First-principles data

According to optB88-vdW, Li_{Sn} in L12 Pt3Sn (1 in 8) has a density of states within about 0.4 eV of the Fermi level of 0.461 states/eV per atom.

At the OFR2 level, V_{Al} (q = 0) (9-fold site) in trigonal Sc3NiAl5 (#157) (27-atom cell) shows a density of states within about 0.4 eV of the Fermi level of 0.449 states/eV per atom.

According to HSE06, B_{i} (q = 0) in orthorhombic Sn4As3S (#65) (32-atom cell) has a density of states within about 0.4 eV of the Fermi level of 0.319 states/eV per atom.

At the r2SCAN+D3(BJ)-ATM+SOC level, tetragonal Ti2ZnSn (#139) shows a density of states within about 0.4 eV of the Fermi level of 0.707 states/eV per atom.

According to GFN1-xTB (tight binding), orthorhombic Ge5Si4C (#44) has a density of states within about 0.4 eV of the Fermi level of 0.102 states/eV per atom.

At the LDA level, Bi_{Te} in CdI2-type titanium(IV) telluride (1 in 18) shows a density of states within about 0.4 eV of the Fermi level of 0.576 states/eV per atom.

According to r2SCAN+rVV10+SOC, monoclinic Y4Se3O2 (#12) has a density of states within about 0.4 eV of the Fermi level of 0.310 states/eV per atom.

At the r2SCAN level, Sn_{Al} in orthorhombic NbCo3Ni3Al (#38) (1 in 4) shows a density of states within about 0.4 eV of the Fermi level of 0.716 states/eV per atom, a spin polarisation near the Fermi level of -42.13 %, a net spin moment of the cell of 15.29 μB and a largest spin moment on one atom of 1.462 μB.

At the HISS level, monoclinic Rh15IrPt20 (#8) shows a density of states within about 0.4 eV of the Fermi level of 1.014 states/eV per atom.

According to LDA, monoclinic Ti2NbPd8 (#12) has a density of states within about 0.4 eV of the Fermi level of 0.595 states/eV per atom.

According to PBEsol, a neutral Ge-on-Mo antisite (site 2 of 3) in Nb6Mo5Ge (C2/m) (24-atom cell) has a density of states within about 0.4 eV of the Fermi level of 0.608 states/eV per atom.

At the BLYP level, orthorhombic CuCo2Sn2 (#51) shows a density of states within about 0.4 eV of the Fermi level of 0.704 states/eV per atom, a spin polarisation near the Fermi level of -9.76 % and a largest spin moment on one atom of 0.311 μB.

At the BEEF-vdW level, Hf_{Ge} (q = 0) in hexagonal HfIrGe (#186) (36-atom cell) shows a density of states within about 0.4 eV of the Fermi level of 0.527 states/eV per atom.

At the rev-vdW-DF2 level, Li_{Mg} in tetragonal MgCuIn4 (#140) (1 in 4) (remark: doubtful) shows a density of states within about 0.4 eV of the Fermi level of 0.322 states/eV per atom.

According to r2SCAN, tetragonal FeSb2O6 (#136) has a density of states within about 0.4 eV of the Fermi level of 0.149 states/eV per atom, a spin polarisation near the Fermi level of -81.02 % and a largest spin moment on one atom of 3.673 μB.

According to r2SCAN+SOC, a neutral Te-on-Se antisite in Nb4GaTe6Se2 (Imm2) (26-atom cell) (remark: doubtful: the average over energy may be far from the value at the Fermi level itself, and can even change the other way) has a density of states within about 0.4 eV of the Fermi level of 0.446 states/eV per atom.